DFT results

## Ni (Fm-3m), (111) surface, 16.2 Å film
EAM (force field) results
surface energy per unit area: 1.44 J/m²
lab value: Ni (Fm-3m): mean surface energy = 2.28 J/m² (crystal-vapor)

## B1 InN(001), 14.0 Å slab
DFT (PBEsol) results
surface energy per unit area: 0.93 J/m²

## wurtzite ZnO (P63mc), (10-10) surface, 5.7 Å film
PET-MAD-S 1.6 (machine-learned potential) results
surface energy per unit area: 1.03 J/m²

## monoclinic CoIr2(001) (C2/c), 6.5 Å slab
SevenNet-0 (machine-learned potential) results
surface energy per unit area: 2.48 J/m²

## L10 PtNi(110) (P4/mmm), 7.6 Å slab
DFT (PBEsol) results
surface energy per unit area: 2.44 J/m²

## orthorhombic Ta2VC3(010) (Immm), 6.5 Å slab
DFT (PBEsol) results
surface energy per unit area: 1.70 J/m²

## tetragonal WMoN(100) (I-4m2), 4.2 Å slab
DFT (PBEsol) results
surface energy per unit area: 2.23 J/m²

## marcasite FeTe2(001), 9.7 Å slab
r2SCAN meta-GGA results
remark: doubtful
surface energy per unit area: 1.03 J/m²

## fluorite-type LaH2(110) (Fm-3m), 9.9 Å slab
revPBE+D3(BJ) results
surface energy per unit area: 1.21 J/m²

## orthorhombic PtInSn(010) (Pmmn), 9.1 Å slab
DFT (PBEsol) results
surface energy per unit area: 0.92 J/m²

## trigonal HgSiN2(11-20) (P3m1), 9.4 Å slab
DFT-LDA results
remark: doubtful: it includes the strain energy of another functional's geometry
surface energy per unit area: -0.29 J/m²

## η-AuSn4(010) (Ccce), 11.8 Å slab
DFT (PBEsol) results
surface energy per unit area: 0.46 J/m²